Computed values

GGA-PBEsol predicts that TaNb2C3 in P4/nmm has a K$_{0}$ of 328 GPa. MACE-MPA-0 (machine-learned potential) gives CaZnSbH in R-3m a K$_{0}$ of 43 GPa. PET-OMAD-S (machine-learned potential) predicts that BiIn$_{3}$S$_{6}$ in #11 has a K$_{0}$ of 31 GPa. GGA-PBEsol predicts that BaRh$_{2}$In$_{5}$ in #71 has a K$_{0}$ of 65 GPa. PET-MAD-S 1.6 (machine-learned potential) predicts that Zr$_{2}$TaSiC$_{4}$ in #156 has a K$_{0}$ of 171 GPa. GGA-PBEsol gives SrInP in P4/nmm a K$_{0}$ of 40 GPa. GGA-PBEsol predicts that Mg$_{3}$HgTeSe$_{3}$ in #160 has a K$_{0}$ of 45 GPa. GGA-PBEsol gives Ti$_{2}$CoNiPt$_{4}$Al$_{4}$ in #8 a K$_{0}$ of 191 GPa. GGA-PBEsol predicts that Cs$_{2}$AsPS$_{6}$ in #44 has a K$_{0}$ of 9 GPa. GGA-PBEsol gives cubic antiperovskite Sr$_{3}$NBi a K$_{0}$ of 48 GPa. GGA-PBEsol predicts that TiNbWAl in #99 has a K$_{0}$ of 171 GPa. HSE06 hybrid DFT gives CsCuO in #139 a K$_{0}$ of 25 GPa.